First-principles data

Formula  Symmetry  System  Theory  Electron work function [eV]
Mg2Zr2Zn  I4/mmm  (001) facet, 10.3 Å slab  r²SCAN  2.91
BaNiGa2  R-3m  (11-20) facet, 8.3 Å slab  r²SCAN  2.98
Fe4PtNi  -  (110) film, film thickness ~8 Å, plane indexed on the ordered lattice, Cu replacing the outermost Fe atoms  HSEsol  4.72
Zr4NbPd3  -  (110) film, roughly 7 Å in thickness, outermost Pd sites occupied by Ni  HISS+SOC  3.88
monoclinic Pt3Si  -  (010) facet, 3.9 Å slab  HSE  5.12
VNi2Ge  -  (010) film, thickness ≈ 8 Å, indices referred to the ordered cell  HSE  4.66
Sc2ZnGa  Fm-3m  (110) facet, 4.7 Å slab  N12  3.36
IrRhNi2Al4  -  (11-20) film, around 8 Å thick, {110} surface in the parent cubic setting  N12  4.61